Calculated properties

Fr4CrPo4 (I-42m, tetragonal); r²SCAN+rVV10; calculated energy gap 0.7 eV
La2CoSnO6 (P2_1/c, monoclinic); r²SCAN+U; calculated energy gap 3.4 eV